Simulation summary

We ran transition-state theory on r2SCAN+rVV10 on the reaction Mo(CO)6 → Mo(CO)5* + CO at a full inhibitor layer of benzotriazole (bound by benzotriazole + OH* → C6H4N3* + H2O; 3.6 per nm²), less one molecule per cell, on amorphous Al₂O₃ with 7.2×10¹⁴ OH/cm² (surface cell area 1.11 nm², p = 10 Pa) (remark: not checked against measurements; one patch of a glass that a learned potential made; the slab has a lower form; with estimated vibrations) and found that its log10 of the attempt frequency for reaction from the adsorbed state in s⁻¹ at 250 °C is 11.9 and its common logarithm of the forward reaction rate coefficient (per second, from the adsorbed state) at 250 °C is -1.6. When the reaction [C4H9S]* + HfCp2Cl2 → Cl* + [C4H9S]Hf(C5H5)2Cl (HfCp2Cl2 = dichlorobis(cyclopentadienyl)hafnium) at a full inhibitor layer of butanethiol (bound by BuSH → C4H9S* + ½ H2; 6.1 per nm²), less one molecule per cell, on clean copper (111) surface (surface cell area 1.48 nm², p = 10 Pa) is calculated with transition-state theory on r2SCAN+rVV10 (remark: not checked against measurements; an inhibitor lifts off the surface, over an unknown barrier; from a constrained structure, not a true saddle; with estimated vibrations), the log10 of the attempt frequency for reaction from the adsorbed state in s⁻¹ at 250 °C is 12.6 and the common logarithm of the forward reaction rate coefficient (per second, from the adsorbed state) at 250 °C is -18.5. When the reaction O-H* + Mo(NtBu)2(NMe2)2 → O-Mo(NtBu)(NHtBu)(NMe2)2* (Mo(NtBu)2(NMe2)2 = bis(tert-butylimido)bis(dimethylamido)molybdenum) on methylated amorphous SiO2 (a model of SiOCH), with 2.8 Si-CH3 and 1.4 OH per nm² (1.45 nm² cell, gas at 10 Pa) is calculated with transition-state theory on r2SCAN+rVV10 (remark: this method missed its lab check on sticking probabilities; one patch of a glass that a learned potential made; the slab may have a lower form; with estimated vibrations), the log10 of the attempt frequency for reaction from the adsorbed state in s⁻¹ at 250 °C is 11.9 and the common logarithm of the forward reaction rate coefficient (per second, from the adsorbed state) at 250 °C is 8.6. When the reaction Si(nBu)(OH)3 → Si(nBu)(OH)2* + OH* (Si(nBu)(OH)3 = butyltrihydroxysilane) on pristine (100) surface of TiN (surface cell area 1.16 nm², p = 10 Pa) is calculated with transition-state theory on r2SCAN+rVV10 (remark: this method missed its lab check on sticking probabilities; with estimated vibrations), the log10 of the attempt frequency for reaction from the adsorbed state in s⁻¹ at 250 °C is 13.3 and the common logarithm of the forward reaction rate coefficient (per second, from the adsorbed state) at 250 °C is 6.5. We ran transition-state theory on r2SCAN+rVV10 on the reaction [C5H14NSi]* + SiH(NMe2)3 → NMe2* + [C5H14NSi]SiH(NMe2)2* (SiH(NMe2)3 = tris(dimethylamino)silane) at a full inhibitor layer of (dimethylamino)trimethylsilane (bound by SiMe3(NMe2) → SiC5H14N* + ½ H2; 1.9 per nm²) on clean ruthenium (0001) surface (surface cell area 1.57 nm², p = 10 Pa) (remark: not checked against measurements; from a constrained structure, not a true saddle; with estimated vibrations) and found that its log10 of the attempt frequency for reaction from the adsorbed state in s⁻¹ at 250 °C is 10.4 and its common logarithm of the forward reaction rate coefficient (per second, from the adsorbed state) at 250 °C is -30.9. We ran transition-state theory on r2SCAN+rVV10 on the reaction O-H* + Ru(cymene)(chd) → O-Ru(chd)(cymene·H)* (Ru(cymene)(chd) = (1,3-cyclohexadiene)(p-cymene)ruthenium) on amorphous TiO₂ with 4.1×10¹⁴ OH/cm² (surface cell area 1.46 nm², p = 10 Pa) (remark: this method missed its lab check on sticking probabilities; a lower path may exist; one patch of a glass that a learned potential made; with estimated vibrations) and found that its log10 of the attempt frequency for reaction from the adsorbed state in s⁻¹ at 250 °C is 11.7 and its common logarithm of the forward reaction rate coefficient (per second, from the adsorbed state) at 250 °C is -2.2. We ran transition-state theory on r2SCAN+rVV10 on the reaction HfCl4 → HfCl3* + Cl* at a full inhibitor layer of tris(dimethylamino)(methyl)silane (bound by SiMe(NMe2)3 → SiC5H15N2* + C2H6N*; 1.3 per nm²), less one molecule per cell, on bare W(110) (1.48 nm² cell, gas at 10 Pa) (remark: not checked against measurements; with estimated vibrations) and found that its log10 of the attempt frequency for reaction from the adsorbed state in s⁻¹ at 250 °C is 13.1 and its common logarithm of the forward reaction rate coefficient (per second, from the adsorbed state) at 250 °C is 9.2. We ran transition-state theory on r2SCAN+rVV10 on the reaction OctSH → C8H17S* + H* (by S-H scission, opening one of the surface's Si-N bonds; OctSH = 1-octanethiol) on amorphous Si₃N₄ with 4.3×10¹⁴ cm⁻² NH₂ and 4.3×10¹⁴ cm⁻² NH (surface cell area 2.33 nm², p = 10 Pa) (remark: this method missed its lab check on sticking probabilities; its edge-sharing tetrahedra may be unusually reactive; one patch of a glass that a learned potential made; the slab has a lower form; with estimated vibrations) and found that its log10 of the attempt frequency for reaction from the adsorbed state in s⁻¹ at 250 °C is 11.8 and its common logarithm of the forward reaction rate coefficient (per second, from the adsorbed state) at 250 °C is 2.2. We ran transition-state theory on r2SCAN+rVV10 on the reaction O-H* + Hf(MeCp)2Me2 → O-Hf(MeCp)Me2* + MeCpH (Hf(MeCp)2Me2 = dimethylbis(methylcyclopentadienyl)hafnium) at a full inhibitor layer of (dimethylamino)trimethylsilane (bound by SiMe3(NMe2) + H* → SiC3H9* + C2H7N; 2.5 per nm²), less one molecule per cell, on amorphous HfO2 with 6.7 OH per nm² (1.19 nm² cell, gas at 10 Pa) (remark: not checked against measurements; one patch of a glass that a learned potential made; with estimated vibrations) and found that its log10 of the attempt frequency for reaction from the adsorbed state in s⁻¹ at 250 °C is 11.9 and its common logarithm of the forward reaction rate coefficient (per second, from the adsorbed state) at 250 °C is -12.9. We ran transition-state theory on r2SCAN+rVV10 on the reaction Ru(dmbd)(CO)3 → C9H9O3Ru* + H* (by C-H scission; Ru(dmbd)(CO)3 = tricarbonyl(2,3-dimethylbutadiene)ruthenium) on wurtzite CoO(0001) with 5.7 bridging OH per nm² (a model of cobalt's native oxide) (1.40 nm² cell, gas at 10 Pa) (remark: this method missed its lab check on sticking probabilities; a lower path may exist; with estimated vibrations) and found that its log10 of the attempt frequency for reaction from the adsorbed state in s⁻¹ at 250 °C is 11.8 and its common logarithm of the forward reaction rate coefficient (per second, from the adsorbed state) at 250 °C is 2.5. We ran transition-state theory on r2SCAN+rVV10 on the reaction aniline → C6H6N* + H* (by C-H scission, on the surface's metal atoms) on Mo(110)-(2×1)-O (0.5 ML, threefold hollow sites) (surface cell area 1.12 nm², p = 10 Pa) (remark: this method missed its lab check on sticking probabilities; with estimated vibrations) and found that its log10 of the attempt frequency for reaction from the adsorbed state in s⁻¹ at 250 °C is 12.6 and its common logarithm of the forward reaction rate coefficient (per second, from the adsorbed state) at 250 °C is 2.1.